We ran transition-state theory on optB88-vdW//r²SCAN+rVV10 on (cyclopentadienyl)tris(dimethylamido)hafnium adsorbed on a full inhibitor layer of acetylacetone (enol) (bound by Hacac + NH2* → C5H7O2* + NH3; 3.4 per nm²) on amorphous Si₃N₄, surface groups: 4.3 NH₂/nm² + 4.3 NH/nm² (10 Pa gas pressure, 1.16 nm² cell) (remark: not checked against measurements; one patch of a glass that a learned potential made; the slab has a lower form; with estimated vibrations) and found that its log10 θeq of the intact molecule at 250 °C, neglecting reactions is -9.0. We ran transition-state theory on optB88-vdW//r²SCAN+rVV10 on Mo(C6H6)2 adsorbed on a full inhibitor layer of acetylacetone (enol) (bound by Hacac → C5H7O2* + ½ H2; 3.3 per nm²), less one molecule per cell, on clean Mo(110) surface (10 Pa gas pressure, 1.54 nm² cell) (remark: not checked against measurements; a structure isn't fully relaxed; with estimated vibrations) and found that its log10 θeq of the intact molecule at 250 °C, neglecting reactions is -4.5. When triethylaluminium adsorbed on methylated amorphous SiO₂ with 2.8 × 10¹⁴ Si-CH₃/cm² and 1.4 × 10¹⁴ OH/cm² (SiOCH model) (10 Pa gas pressure, 1.45 nm² cell) is calculated with transition-state theory on ωB97M-V//r²SCAN+rVV10 (remark: not checked against measurements; one patch of a glass that a learned potential made; the slab may have a lower form), the log10 θeq of the intact molecule at 250 °C, neglecting reactions is -5.0. We ran transition-state theory on r²SCAN+rVV10 on CF3C2H4SH adsorbed on clean W(110) surface (10 Pa gas pressure, 1.13 nm² cell) and found that its log10 θeq of the intact molecule at 250 °C, neglecting reactions is 0.0. When Si2Cl6 adsorbed on a full inhibitor layer of butanethiol (bound by BuSH → C4H9S* + ½ H2; 6.1 per nm²), less one molecule per cell, on bare Cu(111) (1.48 nm² cell, gas at 10 Pa) is calculated with transition-state theory on optB88-vdW//r²SCAN+rVV10 (remark: not checked against measurements; with estimated vibrations), the log10 θeq of the intact molecule at 400 °C, neglecting reactions is -7.8. We ran transition-state theory on r²SCAN+rVV10 on MoO2Br2 adsorbed on a full inhibitor layer of acetylacetone (enol) (bound by Hacac → C5H7O2* + ½ H2; 3.4 per nm²) on clean (100) surface of TiN (10 Pa gas pressure, 1.78 nm² cell) (remark: not checked against measurements; its electronic state is in doubt; the adsorbed precursor is ionized, so this holds only at about one per cell; with estimated vibrations) and found that its log10 θeq of the intact molecule at 400 °C, neglecting reactions is -5.3. We ran transition-state theory on optB88-vdW//r²SCAN+rVV10 on MoOCl4 adsorbed on a full inhibitor layer of ethanol (bound by EtOH + OH* → C2H5O* + H2O; 5.4 per nm²) on amorphous Al₂O₃ surface with an OH density of 7.2 nm⁻² (10 Pa gas pressure, 1.11 nm² cell) (remark: not checked against measurements; one patch of a glass that a learned potential made; the slab has a lower form; with estimated vibrations) and found that its log10 θeq of the intact molecule at 400 °C, neglecting reactions is -8.1. We ran transition-state theory on r²SCAN+rVV10 on bis(2,4-dimethylpentadienyl)ruthenium adsorbed on Cu₂O(100) with bridging OH at an areal density of 5.6/nm², standing in for copper's native oxide (10 Pa gas pressure, 1.43 nm² cell) (remark: not checked against measurements) and found that its log10 θeq of the intact molecule at 250 °C, neglecting reactions is -4.9. When tricarbonyl(1,3-cyclohexadiene)ruthenium adsorbed on a full inhibitor layer of butanethiol (bound by BuSH → C4H9S* + ½ H2; 5.7 per nm²), less one molecule per cell, on clean Ru(0001) surface (10 Pa gas pressure, 1.57 nm² cell) is calculated with transition-state theory on rev-vdW-DF2//r²SCAN+rVV10 (remark: not checked against measurements; with estimated vibrations), the log10 θeq of the intact molecule at 250 °C, neglecting reactions is -11.2. When tetrakis(ethylmethylamido)hafnium adsorbed on a full inhibitor layer of acetylacetone (enol) (bound by Hacac + OH* → C5H7O2* + H2O; 3.3 per nm²) on amorphous HfO₂ surface with an OH density of 6.7 nm⁻² (10 Pa gas pressure, 1.19 nm² cell) is calculated with transition-state theory on optB88-vdW//r²SCAN+rVV10 (remark: not checked against measurements; crowded by its periodic images; one patch of a glass that a learned potential made; with estimated vibrations), the log10 θeq of the intact molecule at 250 °C, neglecting reactions is -7.1. When (ethylcyclopentadienyl)(pyrrolyl)ruthenium adsorbed on AlN(0001) with θ(NH₂) = 0.75 and θ(NH₃) = 0.25 per top-layer Al atom (10 Pa gas pressure, 1.00 nm² cell) is calculated with transition-state theory on ωB97M-V//r²SCAN+rVV10 (remark: not checked against measurements; the polar slab has an unscreened field), the log10 θeq of the intact molecule at 250 °C, neglecting reactions is -6.0. We ran transition-state theory on ωB97M-V//r²SCAN+rVV10 on tetrakis(dimethylamido)hafnium adsorbed on a full inhibitor layer of acetylacetone (enol) (bound by Hacac + OH* → C5H7O2* + H2O; 3.0 per nm²) on hydroxylated monoclinic ZrO2(-111), with 4.5 bridging OH per nm² (1.33 nm² cell, gas at 10 Pa) (remark: not checked against measurements; with estimated vibrations) and found that its log10 θeq of the intact molecule at 250 °C, neglecting reactions is -9.5. When PCl3 adsorbed on Si(110) at 1 ML H coverage (one H on every top-layer Si) (10 Pa gas pressure, 1.25 nm² cell) is calculated with transition-state theory on optB88-vdW//r²SCAN+rVV10 (remark: not checked against measurements), the log10 θeq of the intact molecule at 250 °C, neglecting reactions is -8.7. We ran transition-state theory on r²SCAN+rVV10 on H2O adsorbed on a full inhibitor layer of butanethiol (bound by BuSH + OH* → C4H9S* + H2O; 4.1 per nm²) on native oxide of tungsten, modeled as amorphous WO₃ with 4.1 OH per nm² (10 Pa gas pressure, 1.46 nm² cell) (remark: this method missed its lab check on layers' densities and losses; one patch of a glass that a learned potential made) and found that its log10 θeq of the intact molecule at 250 °C, neglecting reactions is -6.0. We ran transition-state theory on HSE06-D3(BJ)//r²SCAN+rVV10 on H2 adsorbed on a full inhibitor layer of bis(dimethylamino)dimethylsilane (bound by SiMe2(NMe2)2 + H* → SiC4H12N* + C2H7N; 2.0 per nm²) on amorphous TiO2 with 4.1 OH per nm² (1.46 nm² cell, gas at 10 Pa) (remark: r2SCAN+rVV10 missed its lab check on layers' densities and losses; one patch of a glass that a learned potential made) and found that its log10 θeq of the intact molecule at 250 °C, neglecting reactions is -8.5.